DFT results

1. LaSbS2F2 (space group Pmn2_1): r2SCAN+D3(BJ) mean atomic volume 19.1 Å³ per atom
2. Sn3SSe2 (space group C2/m): PET-OMat-S (machine-learned potential) (remark: without LO-TO splitting) top zone-centre optical mode 190 1/cm
3. rubidium beryllium chloride RbBeCl3 (space group Cmc2_1): PBEsol electron band mass 0.45 m₀
4. scandium indium nitride ScIn2N3 (space group P-3m1), -1.5% biaxial strain in the (0001) plane: PBEsol (remark: doubtful) mean clamped-ion dielectric constant 9.383, long-wavelength refractive index n∞ averaged over polarisation directions 3.063
5. titanium rhodium arsenide TiRhAs (space group F-43m), -1% uniaxial strain along [111]: r2SCAN strain-induced change in total energy 1.118 meV atom⁻¹, tension-positive uniaxial stress -2.007 GPa
6. rock-salt RbCl: DD-RSH-CAM computed Eg (direct) 8.697 eV [measured: band gap 8.2 eV (rocksalt, 80 K, direct, Γ15(3/2)-Γ1 interband threshold, optical absorption)]
7. Ti2Rh4SiGe (space group Cmmm), +0.75% biaxial strain in the (001) plane: PET-OMat-S (machine-learned potential) lowest zone-center optical phonon frequency (negative if imaginary) -35.61 1/cm
8. Sr-Al-Pt-Ga compound SrAlPt2Ga4 (space group Amm2): WC (remark: doubtful: it includes the strain energy of another functional's geometry) heat of formation -0.54 eV atom⁻¹
9. Be6Te5O (space group P31m): LDA directionally averaged hole effective mass (harmonic mean) 0.355 m₀, Voigt–Reuss–Hill shear modulus 48.66 GPa, Hill-averaged Young's modulus 120.3 GPa, ω_max(Γ) of the simulation cell 636.9 1/cm, enthalpy of mixing ΔH_mix from the P63mc end members BeO and BeTe 180.9 meV atom⁻¹, ν_VRH 0.236
10. Pt-Cd-Cu compound Pt2CdCu (space group P4mm), on the lattice of Pt2AuCu: r2SCAN+rVV10 density of states within about 0.2 eV of the Fermi energy 0.431 states/eV per atom, ⟨vF⟩ 7.622 10⁵ m/s
11. ordered Cs0.5K1.5AgSb (space group Pm): PBEsol (remark: doubtful) mean clamped-ion dielectric constant 7.451, long-wavelength refractive index n∞ averaged over polarisation directions 2.730
12. K4CdP2 (space group R-3m): PBEsol heat of formation -0.33 eV atom⁻¹
13. L12 PtNi3, +1% biaxial strain in the (110) plane: PET-OMat-S (machine-learned potential) (remark: without LO-TO splitting) top zone-centre optical mode 251 1/cm
14. PdAu2Zn2 (space group R-3m): r2SCAN lattice constant a 4.309 Å, lattice parameter c 14.42 Å, calculated density 13.56 g cm⁻³, average nearest-neighbour interatomic distance 2.626 Å, minimum first-shell distance around Au 2.618 Å, d_max from Au to its first coordination shell 3.283 Å
15. ordered In0.25Ga0.75P0.75As0.25 (space group Amm2), +0.5% uniaxial strain along [001]: MACE-MPA-0+D3(BJ) (machine-learned potential) strain-induced change in total energy 0.129 meV atom⁻¹, tension-positive uniaxial stress 0.365 GPa
16. Ti-Ru-Al compound TiRuAl2 (space group F-43m), +1.2% biaxial strain in the (001) plane: PBEsol mean atomic volume 14.2 Å³ per atom
17. ordered In0.25Ga0.25Al0.5N (space group R3m), -3.6% biaxial strain in the (0001) plane, other dimensions held: SCAN+rVV10 computed Eg (direct) 1.291 eV
18. Y3ScO6 (space group R-3), -1% uniaxial strain along [11-20]: r2SCAN (remark: without LO-TO splitting) top zone-centre optical mode 642 1/cm
19. ordered MnGeS0.5Te1.5 (space group R3m): PBEsol (remark: not the ground state) mean atomic volume 22.5 Å³ per atom
20. CaPd2GeSi (space group I4mm): PBEsol (remark: without LO-TO splitting) top zone-centre optical mode 339 1/cm
21. Ca3ZnN2O (space group P4/mmm): LDA computed Eg (direct) 1.132 eV
22. rubidium potassium palladium carbide RbKPdC2 (space group P3m1): PBEsol heat of formation 0.07 eV atom⁻¹
23. Sr-Ag-Ga compound Sr2AgGa (space group Fm-3m): MACE-MPA-0 (machine-learned potential) heat of formation -0.31 eV atom⁻¹
24. yttrium copper manganese germanide YCuMnGe2 (space group I-4m2): PBEsol elastic tensor component C13 84.29 GPa, elastic tensor component C33 177.2 GPa, elastic tensor component C44 63.28 GPa, largest local magnetic moment (spin contribution) 2.884 Bohr magnetons, ν_VRH 0.280, polycrystalline longitudinal sound velocity 5.110 km s⁻¹
25. strontium platinum phosphide SrPtP (space group P-6m2): r2SCAN calculated density 7.897 g cm⁻³, average nearest-neighbour interatomic distance 2.670 Å, lattice constant a 4.099 Å, lattice parameter c 4.532 Å, mean distance d_avg of the 3 nearest atoms from the Pt site 2.367 Å
26. Zr-V-Co compound ZrV3Co2 (space group Fmm2): HSE06 polycrystalline shear wave velocity 2.538 km s⁻¹, Debye temperature from elastic constants 357.3 K
27. Na2MgC2O6 (space group R-3m): EV93 directionally averaged hole effective mass (harmonic mean) 1.852 m₀
28. BaHOAt (space group C2/m): PET-MAD-S 1.6 (machine-learned potential) mean atomic volume 29.6 Å³ per atom
29. strontium palladium arsenide Sr3PdAs4 (space group Immm), +1.2% biaxial strain in the (001) plane: MACE-MPA-0 (machine-learned potential) (remark: without LO-TO splitting) top zone-centre optical mode 203 1/cm
30. Pt2ZrS4Te2 (space group P3m1), on the lattice of Hf2ZrS4Te2: r2SCAN+rVV10 (remark: without LO-TO splitting) top zone-centre optical mode 321 1/cm
31. In2Al5As4P3 (space group R3m), +1% biaxial strain in the (0001) plane: PBEsol (remark: doubtful) mean clamped-ion dielectric constant 9.938, long-wavelength refractive index n∞ averaged over polarisation directions 3.152
32. CaF2-type PtAl2: LAK density of states within about 0.2 eV of the Fermi energy 0.378 states/eV per atom, ⟨vF⟩ 10.39 10⁵ m/s